CsLaTi2Te6 (P-6m2); PBEsol; theoretical density: 6.378 g/cm³; mean nearest-neighbour (NN) spacing: 2.926 Å; unit-cell parameter a: 7.476 Å; c-axis lattice parameter: 6.096 Å; average distance from the Te site to its 2 nearest neighbors: 2.747 Å
cubic CsK (Pm-3m), -2% biaxial strain parallel to (001); r2SCAN; theoretical density: 1.455 g/cm³; mean nearest-neighbour (NN) spacing: 5.037 Å; distance from cesium to the closest atom in its first coordination shell: 5.037 Å; maximum first-shell bond length around cesium: 5.037 Å; strain along the (001) plane normal: 4.023 %
tetragonal B$_2$Cr$_2$Mn (P4/mbm); PBEsol (remark: not the ground state); theoretical density: 7.021 g/cm³; mean nearest-neighbour (NN) spacing: 2.025 Å; unit-cell parameter a: 5.480 Å; c-axis lattice parameter: 2.844 Å; average distance from the Cr site to its 6 nearest neighbors: 2.158 Å
tetragonal As$_2$HfLi$_5$N (P4/mmm); r2SCAN; theoretical density: 4.662 g/cm³; mean nearest-neighbour (NN) spacing: 2.240 Å; unit-cell parameter a: 5.620 Å; c-axis lattice parameter: 4.251 Å; average distance from the Hf site to its 2 nearest neighbors: 2.126 Å
NiAuPd2In2 (P3m1); PBEsol; theoretical density: 12.11 g/cm³; mean nearest-neighbour (NN) spacing: 2.677 Å; unit-cell parameter a: 4.463 Å; c-axis lattice parameter: 5.547 Å; average distance from the Pd site to its 14 nearest neighbors: 2.932 Å
hexagonal AsS (P6$_3$/mmc); r2SCAN+D3(BJ); theoretical density: 4.839 g/cm³; mean nearest-neighbour (NN) spacing: 2.670 Å; unit-cell parameter a: 3.457 Å; c-axis lattice parameter: 7.095 Å; closest interatomic contact involving arsenic: 2.670 Å [measured: AsS (realgar, P21/c): density 3.56 g/cm³ (specific gravity)]
trigonal HfSe$_4$Ti (P-3m1); rev-vdW-DF2; theoretical density: 6.491 g/cm³; mean nearest-neighbour (NN) spacing: 2.619 Å; unit-cell parameter a: 3.637 Å; c-axis lattice parameter: 12.11 Å; average distance from the Hf site to its 6 nearest neighbors: 2.657 Å
TiV3O8 (Cmmm); PBE; theoretical density: 4.490 g/cm³; mean nearest-neighbour (NN) spacing: 1.920 Å